Pt2 Sn2 Zn3 (space group P6_3/mmc), neutral platinum vacancy (VPt) (11-fold site), 42-atom simulation cell; WC; density of states within about 0.4 eV of the Fermi level: 0.279 states/eV per atom
ordered Ge0.2Si0.8 (space group I4_1/a), neutral silicon vacancy (VSi), 40-atom supercell, Si-rich conditions; r²SCAN+SOC; formation energy: 3.90 eV
Co1 Cr2 Se4 (space group C2/m), (001) surface, 10.9 Å thick film; GGA-PBEsol; density of states within about 0.2 eV of the Fermi level: 0.666 states/eV per atom
Cu1 O3 V1 (space group Cm), (010) surface, 7.8 Å thick film; vdW-DF2; net magnetic moment: 0.00 μB/atom
FeTi2O5 (space group Cmcm), (001) surface, 5.0 Å film; r²SCAN; surface energy: 1.41 J/m2
TiNbCAs (space group P-3m1), neutral C-on-Ti antisite, 32-atom cell; optB88-vdW; density of states within about 0.4 eV of the Fermi level: 0.412 states/eV per atom
Mo1 Pt5 (space group P-62m), (10-10) surface, 4.1 Å thick film; r²SCAN+SOC; density of states within about 0.2 eV of the Fermi level: 1.541 states/eV per atom
Nb4 Si3 W1 (space group I4/mcm); r²SCAN+SOC (remark: doubtful: it includes the strain energy of another functional's geometry); formation energy: -0.63 eV/atom
KAuCl4 (potassium tetrachloroaurate(III)) (space group P2_1/c), (001) surface, 12.0 Å thick film; HSE03; electron affinity: 4.78 eV
LaY3Ni8 (space group Cm), neutral Ni vacancy (site 3 of 4), 36-atom cell, from the pure elements; mBEEF (remark: doubtful: it includes the strain energy of another functional's geometry); formation energy: 1.92 eV
As2 Bi1 Pd7 (space group Fmmm), neutral palladium vacancy (VPd) (10-fold site), relative to the pure elements, supercell of 30 atoms; GGA-PBEsol; formation energy: 0.79 eV
MnFe5Ge3 (space group P-31m), Ti substituting for Mn (8-fold site), 1 in 4; GGA-PBEsol (remark: doubtful); density of states within about 0.4 eV of the Fermi level: 0.862 states/eV per atom; spin polarisation near the Fermi level: 4.49 %; net spin moment of the cell: 25.81 μB; largest spin moment on one atom: 2.637 μB